Simulation summary

At the BEEF-vdW level, trigonal In2 Mg2 S3 Te2 (space group P-3m1) (remark: without LO-TO splitting) shows an ω_max(Γ) of 365 1/cm. At the optB88-vdW level, WNi8 (space group I4/mmm) shows a near-Fermi-level density of states (DOS, window half-width ≈ 0.2 eV) of 1.187 states/eV per atom.